- LuScSe₄ (P4/nmm), 4 + 4 superlattice: PET-OMat-S (machine-learned potential) volume 21.3 Å3/atom
- Mn2CoNiSi2 (P21/c), 2 + 2 superlattice: PBEsol volume 11.4 Å3/atom
- MnAl₂Ga (P6₃/mmc): PET-OMat-S (machine-learned potential) volume 15.1 Å3/atom
- NbNi₂ (Immm): SevenNet-0 (machine-learned potential) volume 13.2 Å3/atom
- IrSnS (P2₁/c): PBEsol volume 18.5 Å3/atom
- Ta2NiRh (P2/m), 2 + 2 superlattice: MACE-MPA-0 (machine-learned potential) volume 15.2 Å3/atom
- ScTi₃P₂ (I4mm): PET-OMAD-S (machine-learned potential) volume 15.2 Å3/atom
- MgZnSe2 (Cmmm), 1 + 1 superlattice: PBEsol volume 25.5 Å3/atom
- Li₂LaYCu₄P₄ (P3̄m1), 2 + 2 superlattice: r2SCAN volume 15.6 Å3/atom
- HfRh₂AsP (P3m1), 1 + 1 superlattice: PET-OMat-S (machine-learned potential) volume 16.6 Å3/atom
- Mo₂CoNi (I4/mmm): SevenNet-l3i5 (machine-learned potential) volume 13.1 Å3/atom
- 2H-YCuO₂ (P6₃/mmc): HSE06 volume 15.3 Å3/atom